| Formula | Symmetry | Case | Method | Remark | Result |
|---|---|---|---|---|---|
| Ru | Fm$\bar{3}$m | Ir on Ru's site at the intrinsic stacking fault on (111) | PBEsol on rescaled r²SCAN geometries (VASP) | not checked against measurements | ΔE$_{seg}$ (site adjacent to the fault plane, nearest position, negative = segregation favored) 0.180 eV; ΔE$_{seg}$ (most favorable site near the fault, negative = segregation favored) -0.001 eV |
| substitutional O at the Al site 2.2 Å below the Al/Ir-terminated IrAl(110) surface | - | structural relaxation displaces oxygen from the site | r²SCAN+rVV10 on rescaled rev-vdW-DF2 geometries | the same calculation in rev-vdW-DF2 missed its lab check on pure metals; metastable, as the impurity lies over 1 eV lower away from the site; reference state: a whole plane shifted sideways, so it may depend on the slab's size | segregation energy ΔE$_{seg}$ referenced to a like site 4.4 Å beneath the surface (negative values favour this site) 0.39 eV |
| Hf | P63/mmc | Ti on Hf's site at the I2 stacking fault on (0001) | DFT-r2SCAN | not checked against measurements | ΔE$_{seg}$ (site adjacent to the fault plane, nearest position, negative = segregation favored) 0.023 eV; ΔE$_{seg}$ (most favorable site near the fault, negative = segregation favored) -0.020 eV |
| BAs | F$\bar{4}$3m | In on B's site at the coherent twin boundary on (111), rotation-type twin, total supercell charge 0 | PBEsol on rescaled r²SCAN geometries (VASP) | not checked against measurements | ΔE$_{seg}$ (site adjacent to the fault plane, nearest position, negative = segregation favored) -0.145 eV |
| ScAl$_{3}$ | Pm$\bar{3}$m | Cr on Al's site at the superlattice intrinsic stacking fault on (111), displacement vector 1/3[$\bar{1}$$\bar{1}$2] | PBEsol on r²SCAN geometries | not checked against measurements | ΔE$_{seg}$ (site adjacent to the fault plane, nearest position, negative = segregation favored) -0.217 eV |
| W | Im$\bar{3}$m | Zn on W's site at the top of the slip by 1/2[11-1] on (112) | PBEsol on r²SCAN geometries | not checked against measurements; the reference site may not be converged | ΔE$_{seg}$ (site adjacent to the fault plane, nearest position, negative = segregation favored) -0.859 eV |
| Ag | Fm$\bar{3}$m | La on Ag's site at the top of the slip by 1/6[11-2] on (111) | DFT-r2SCAN | not checked against measurements | ΔE$_{seg}$ (site adjacent to the fault plane, nearest position, negative = segregation favored) -0.160 eV; Δγ per 1% of sites (dilute random solution estimate) -5.7 mJ/m² |
| Zr | P6$_{3}$/mmc | interstitial H at the I2 stacking fault on (0001) | RPBE on r²SCAN geometries | not checked against measurements | ΔE$_{seg}$, most favourable site in the fault, negative values favouring segregation -0.173 eV |
| NiAl | Pm-3m | Al on Ni's site at the antiphase boundary on (110), with a shift of 1/2[1-11], after sliding sideways from the ideal structure | RPBE on r²SCAN geometries | not checked against measurements | ΔE$_{seg}$ (site adjacent to the fault plane, nearest position, negative = segregation favored) -0.505 eV |
| SiC | F$\bar{4}$3m | Ge on Si's site at the extrinsic stacking fault on (111), net charge 0 e | PBEsol on r²SCAN geometries | not checked against measurements | ΔE$_{seg}$ (site adjacent to the fault plane, nearest position, negative = segregation favored) 0.016 eV; ΔE$_{seg}$ (most favorable site near the fault, negative = segregation favored) -0.017 eV |
| Pt | Fm$\bar{3}$m | Ge on Pt's site at the intrinsic stacking fault on (111) | DFT-r2SCAN | not checked against measurements; a lower structure may be missing; may be too low, as whole planes slid | ΔE$_{seg}$ (site adjacent to the fault plane, nearest position, negative = segregation favored) -0.820 eV |
| ZnTe | F$\bar{4}$3m | Mn on Zn's site at the coherent twin boundary on (111), rotation-type twin, total supercell charge 0 | DFT-r2SCAN | not checked against measurements | ΔE$_{seg}$ (site adjacent to the fault plane, nearest position, negative = segregation favored) -0.012 eV; Δγ per 1% of sites (dilute random solution estimate) -0.1 mJ/m² |
| Al | Fm$\bar{3}$m | Al vacancy at the top of the slip by 1/6[11-2] on (111) | PBEsol on r²SCAN geometries | not checked against measurements | ΔE$_{seg}$ (site adjacent to the fault plane, nearest position, negative = segregation favored) -0.035 eV |
| AlRu | Pm$\bar{3}$m | Hf on Al's site at the top of the slip by [001] on (110) | DFT-r2SCAN | not checked against measurements; the reference site may not be converged; this method probably overstates the magnetism; the straight path's top, though a path that relaxes sideways is lower | ΔE$_{seg}$ (site adjacent to the fault plane, nearest position, negative = segregation favored) 0.402 eV; ΔE$_{seg}$ (most favorable site near the fault, negative = segregation favored) -0.020 eV |
| single Ta-for-Si substitution in the terminating Co/Si plane of CoSi(100) | - | - | BEEF-vdW on rescaled rev-vdW-DF2 geometries | the same calculation in rev-vdW-DF2 missed its lab check on pure metals | segregation energy ΔE$_{seg}$ referenced to a like site 4.4 Å beneath the surface (negative values favour this site) -0.12 eV |
| AlN | P63mc | Cd on Al's site at the I2 stacking fault on (0001), charge -1 | HSE06 on r²SCAN geometries | not checked against measurements | dopant segregation energy at the site closest to the fault plane, taken from the side of the polar fault with the lower dopant energy, negative values meaning segregation is favored 0.040 eV; minimum segregation energy over sites near the planar fault, for the side of the polar fault on which the defect has the lower energy, negative if bound to the fault -0.062 eV |
| InP | F$\bar{4}$3m | Ge on P's site at the antiphase boundary on (110), laterally displaced from the ideal structure, net charge -1 e (e > 0) | HSE06 on r²SCAN geometries | not checked against measurements; the reference site may not be converged | ΔE$_{seg}$ (site adjacent to the fault plane, nearest position, negative = segregation favored) -0.422 eV |
| Mo | Im$\bar{3}$m | Cd on Mo's site at the top of the slip by 1/2[11-1] on (112) | PBEsol on r²SCAN geometries | not checked against measurements | ΔE$_{seg}$ (site adjacent to the fault plane, nearest position, negative = segregation favored) -0.794 eV |
| GaP | F$\bar{4}$3m | Sn on Ga's site at the coherent twin boundary on (111), rotation-type twin, total supercell charge +1 | PBEsol on rescaled r²SCAN geometries (VASP) | not checked against measurements; uncertain by about 0.005 eV from the potential step across the fault | dopant segregation energy at the site closest to the fault plane, taken from the side of the polar fault with the lower dopant energy, negative values meaning segregation is favored -0.023 eV |
| InAs | F-43m | Mg on In's site at the antiphase boundary on (110), after sliding sideways from the ideal structure, charge -1 | PBEsol on r²SCAN geometries | not checked against measurements | ΔE$_{seg}$ (site adjacent to the fault plane, nearest position, negative = segregation favored) 0.373 eV; ΔE$_{seg}$ (most favorable site near the fault, negative = segregation favored) -0.053 eV |
| GaN | P6$_{3}$mc | O on N's site at the I1 stacking fault on (0001), net charge +1 e | DFT-r2SCAN | not checked against measurements | dopant segregation energy at the site closest to the fault plane, taken from the side of the polar fault with the lower dopant energy, negative values meaning segregation is favored 0.080 eV; minimum segregation energy over sites near the planar fault, for the side of the polar fault on which the defect has the lower energy, negative if bound to the fault 0.000 eV |
| Si | Fd$\bar{3}$m | Pb on Si's site at the intrinsic stacking fault on (111), net charge 0 e | r²SCAN (VASP) | not checked against measurements | ΔE$_{seg}$ (site adjacent to the fault plane, nearest position, negative = segregation favored) -0.091 eV; Δγ per 1% of sites (dilute random solution estimate) -1.2 mJ/m² |
| InN | P6$_{3}$mc | N vacancy at the I1 stacking fault on (0001), net charge +1 e | DFT-r2SCAN | not checked against measurements | dopant segregation energy at the site closest to the fault plane, taken from the side of the polar fault with the lower dopant energy, negative values meaning segregation is favored 0.047 eV; minimum segregation energy over sites near the planar fault, for the side of the polar fault on which the defect has the lower energy, negative if bound to the fault 0.000 eV |
| ZnO | P63mc | Li on Zn's site at the I1 stacking fault on (0001), charge -1 | HSE06 on r²SCAN geometries | not checked against measurements | dopant segregation energy at the site closest to the fault plane, taken from the side of the polar fault with the lower dopant energy, negative values meaning segregation is favored 0.071 eV; minimum segregation energy over sites near the planar fault, for the side of the polar fault on which the defect has the lower energy, negative if bound to the fault -0.006 eV |
| BP | F$\bar{4}$3m | Ge on P's site at the coherent twin boundary on (111), rotation-type twin, total supercell charge -1 | HSE06 on r²SCAN geometries (VASP) | not checked against measurements; uncertain by about 0.005 eV from the potential step across the fault | dopant segregation energy at the site closest to the fault plane, taken from the side of the polar fault with the lower dopant energy, negative values meaning segregation is favored -0.085 eV |
| GaAs | F-43m | Zr on Ga's site at the coherent twin boundary on (111), a rotation twin, charge +1 | HSE06 on r²SCAN geometries (VASP) | not checked against measurements; uncertain by about 0.005 eV from the potential step across the fault | dopant segregation energy at the site closest to the fault plane, taken from the side of the polar fault with the lower dopant energy, negative values meaning segregation is favored -0.083 eV |
| one Ta atom filling a single Cu vacancy 1.0 Å beneath the Al-terminated (001) facet of CuAl$_{2}$ (θ) | - | - | r²SCAN+rVV10 on rescaled rev-vdW-DF2 geometries | the same calculation in rev-vdW-DF2 missed its lab check on pure metals; reference state: a whole plane shifted sideways, so it may depend on the slab's size | segregation energy ΔE$_{seg}$ referenced to a like site 3.5 Å beneath the surface (negative values favour this site) -0.87 eV |
| one Co atom in Ta(110) (substitutional site, top surface layer) | - | - | rev-vdW-DF2 | this method missed its lab check on pure metals; a lower magnetic state may have been missed; reference state: a lower magnetic state may have been missed | segregation energy ΔE$_{seg}$ referenced to a like site 4.6 Å beneath the surface (negative values favour this site) -0.18 eV |
| GaSb | F$\bar{4}$3m | Fe on Ga's site at the intrinsic stacking fault on (111), net charge 0 e | PBEsol on r²SCAN geometries | not checked against measurements | ΔE$_{seg}$ (site adjacent to the fault plane, nearest position, negative = segregation favored) -0.058 eV |
| Si-terminated IrSi(011) slab with I substituted at one Si site 1.5 Å below the surface | - | axes chosen so that b < a < c | BEEF-vdW on rescaled rev-vdW-DF2 geometries | the same calculation in rev-vdW-DF2 missed its lab check on pure metals; a whole plane shifted sideways, so it may depend on the slab's size; metastable, as the impurity lies over 1 eV lower away from the site; reference state: a whole plane shifted sideways, so it may depend on the slab's size | segregation energy ΔE$_{seg}$ referenced to a like site 4.5 Å beneath the surface (negative values favour this site) 0.08 eV |
| Ge | Fd-3m | S on Ge's site at the coherent twin boundary on (111), charge 0 | r²SCAN (VASP) | not checked against measurements; a lower structure may be missing | ΔE$_{seg}$ (site adjacent to the fault plane, nearest position, negative = segregation favored) -0.190 eV; Δγ per 1% of sites (dilute random solution estimate) -7.2 mJ/m² |
| TiN | Fm$\bar{3}$m | Co on Ti's site at the top of the slip by 1/2[1-10] on (110) | RPBE on r²SCAN geometries | not checked against measurements | ΔE$_{seg}$ (site adjacent to the fault plane, nearest position, negative = segregation favored) -0.599 eV |